copper atom in place of scandium at the Σ5 [001](210) symmetric tilt grain boundary in L12 Al3Sc, most stable site, one solute atom per 1.12 nm²
functional: r²SCAN
minimum Cu-Al distance from the solute: 2.50 angstrom
minimum Cu-Sc distance from the solute: 2.77 angstrom
Voronoi polyhedral volume of the Cu solute atom: 15.9 Å3